MACE-MPA-0 (machine-learned potential) predicts that ZrCoPtAl [F-43m, No. 216] has an E_f of -0.72 eV per atom. PBEsol predicts that YAgAl [Imm2, No. 44] has an E_f of -0.47 eV per atom. r2SCAN gives Ru2MoCrN4 [P-6m2, No. 187] an E_f of 0.03 eV per atom. PET-OMat-S (machine-learned potential) predicts that VRuNiSi3 [R3m, No. 160] has an E_f of -0.33 eV per atom. RPA@r2SCAN gives Au2AgSb [P4/mmm] an E_f of 0.05 eV per atom. BEEF-vdW predicts that Y2ScInN [P4/mmm] has an E_f of -1.01 eV per atom. SevenNet-0 (machine-learned potential) gives VCu3 [P6_3/mmc, No. 194] an E_f of 0.04 eV per atom. SevenNet-0 (machine-learned potential) gives Pb2Cd3SeTe4 [Immm] an E_f of -0.39 eV per atom. rVV10 gives C16H10ZnN4O2 [P-1, No. 2] an E_f of -0.17 eV per atom. LAK predicts that AlB3P3As [Cm, No. 8] (remark: doubtful: it includes the strain energy of another functional's geometry) has an E_f of -0.18 eV per atom. revTPSS gives Al2TaNbO8 [Cm, No. 8] (remark: doubtful: it includes the strain energy of another functional's geometry) an E_f of -2.88 eV per atom. MACE-MPA-0 (machine-learned potential) predicts that BiAsO4 [I4_1/amd, No. 141] has an E_f of -1.48 eV per atom. In the lab, BiAsO4 (phase not stated) shows a formation enthalpy of -795.21 kJ/mol (298.15 K).